First-principles data

Calculations on bis(acetylacetonato)dioxomolybdenum adsorbed on a full inhibitor layer of acetylacetone (enol) (bound by Hacac → C5H7O2* + ½ H2; 3.3 per nm²) on bare Mo(110) surface (1.54 nm² supercell) with r2SCAN+rVV10 yield a shortest distance from the molecule's O to an inhibitor's H of 2.33 Å, a height of the precursor's Mo above the undisturbed layer's top heavy atom of 2.8 Å and a net Bader charge of the adsorbed molecule of -0.16 e.

With r2SCAN+rVV10, we obtain for RuO4 adsorbed on a full inhibitor layer of (dimethylamino)trimethylsilane (bound by SiMe3(NMe2) + H* → SiC3H9* + C2H7N; 2.8 per nm²), less one molecule per cell, on amorphous SiO2 surface with an OH density of 4.1 nm⁻² (1.45 nm² supercell) (remark: one patch of a glass that a learned potential made; the slab has a lower form) a shortest distance from the molecule's O to an inhibitor's H of 2.54 Å, a height of the precursor's Ru above the undisturbed layer's top heavy atom of -0.6 Å and a net Bader charge of the adsorbed molecule of -0.04 e.

With r2SCAN+rVV10, we obtain for dicarbonyl(methylcyclopentadienyl)(nitrosyl)molybdenum adsorbed on a full inhibitor layer of butanethiol (bound by BuSH → C4H9S* + ½ H2; 5.6 per nm²), less one molecule per cell, on clean (100)-oriented TiN surface (1.78 nm² supercell) (remark: the reference layer relaxed to a lower form) a shortest distance from the molecule's O to an inhibitor's H of 2.46 Å, a height of the precursor's Mo above the undisturbed layer's top heavy atom of 2.1 Å and a net Bader charge of the adsorbed molecule of -0.02 e.

Calculations on tricarbonyl(trimethylenemethane)ruthenium adsorbed on a full inhibitor layer of acetic acid (bound by AcOH → C2H3O2* + ½ H2; 7.6 per nm²) on bare Ru(0001) (1.57 nm² cell) with r2SCAN+rVV10 yield a shortest distance from the molecule's O to an inhibitor's H of 2.69 Å, a height of the precursor's Ru above the undisturbed layer's top heavy atom of 4.0 Å and a net Bader charge of the adsorbed molecule of -0.01 e.

Calculations on Mo(CO)6 adsorbed on a full inhibitor layer of trimethylamine (bound by NMe3 → C3H8N* + ½ H2; 3.4 per nm²) on bare W(110) surface (1.48 nm² supercell) with r2SCAN+rVV10 yield a shortest distance from the molecule's O to an inhibitor's H of 2.61 Å, a height of the precursor's Mo above the undisturbed layer's top heavy atom of 3.5 Å and a net Bader charge of the adsorbed molecule of -0.21 e.

With r2SCAN+rVV10, we obtain for MoO2Cl2 adsorbed on a full inhibitor layer of (dimethylamino)trimethylsilane (bound by SiMe3(NMe2) + H* → SiC3H9* + C2H7N; 3.4 per nm²) on amorphous TiO2 surface with an OH density of 4.1 nm⁻² (1.46 nm² supercell) (remark: one patch of a glass that a learned potential made) a shortest distance from the molecule's O to an inhibitor's H of 2.55 Å, a height of the precursor's Mo above the undisturbed layer's top heavy atom of 0.1 Å and a net Bader charge of the adsorbed molecule of -0.02 e.

Calculations on MoO2Cl2 adsorbed on a full inhibitor layer of acetic acid (bound by AcOH + OH* → C2H3O2* + H2O; 5.7 per nm²) on wurtzite CoO(0001) with 5.7 bridging OH per nm² (a model of native cobalt oxide) (1.40 nm² supercell) with r2SCAN+rVV10 (remark: its electronic state is in doubt) yield a shortest distance from the molecule's O to an inhibitor's H of 2.48 Å, a height of the precursor's Mo above the undisturbed layer's top heavy atom of 3.0 Å and a net Bader charge of the adsorbed molecule of -0.18 e.

With r2SCAN+rVV10, we obtain for tricarbonyl(2,3-dimethylbutadiene)ruthenium adsorbed on a full inhibitor layer of pyridine (bound by pyridine → C5H4N* + ½ H2; 4.7 per nm²), less one molecule per cell, on bare Cu(111) surface (1.48 nm² supercell) a shortest distance from the molecule's O to an inhibitor's H of 2.38 Å, a height of the precursor's Ru above the undisturbed layer's top heavy atom of 2.5 Å and a net Bader charge of the adsorbed molecule of -0.04 e.